Task: estimate the optB88-vdW result for Ca3ZnO4 [Cmmm] (-2.4% uniaxial strain parallel to [001]).
Answer: energy difference ΔE with respect to the unstrained lattice 4.056 meV atom⁻¹ and axial stress under uniaxial loading (tensile positive) -4.198 GPa

Task: estimate the PET-OMat-S (machine-learned potential) result for ordered Ta0.5Nb0.5SiC2 [P3m1] (biaxially strained by -4.5% in the (10-10) plane, cell otherwise fixed).
Answer: energy difference ΔE with respect to the unstrained lattice 79.27 meV atom⁻¹ and mean in-plane stress σ∥ (positive = tensile) -25.14 GPa

Q: What does r²SCAN give for ordered NaMg0.5Hg0.5F3 [R3] (+1% uniaxial strain parallel to [1-100])?
A: The energy difference ΔE with respect to the unstrained lattice is 0.245 meV atom⁻¹ and the axial stress under uniaxial loading (tensile positive) is 0.597 GPa.

Q: What does r2SCAN+rVV10 give for ScIn2N3 [P-3m1] (-1.5% biaxial strain in the (0001) plane)?
A: The energy difference ΔE with respect to the unstrained lattice is 8.292 meV atom⁻¹ and the mean in-plane stress σ∥ (positive = tensile) is -7.076 GPa.